Within r2SCAN meta-GGA, an O atom (bonded to 1 In, 1 Ga and 2 Zn; 2.72 Å from the defect) at an O vacancy (charge +2; the missing O was bonded to 1 Ga and 3 Zn; nearest metals Ga at 2.3 Å, Zn at 2.6 Å, Zn at 3.1 Å, Zn at 3.5 Å and Ga at 3.6 Å) in low-density amorphous InGaZnO4 (5.53 g/cm³) (remark: not checked against measurements; a learned potential made the glass; without the cell's charged background, about 0.2 eV higher per unit of positive charge; with the core hole its sign may differ) is found to have an initial-state O 1s core-level binding energy shift relative to the O average in the defect-free film of 0.52 eV and an initial-state O 1s core-level binding energy shift relative to the same atom in the defect-free structure of 0.51 eV.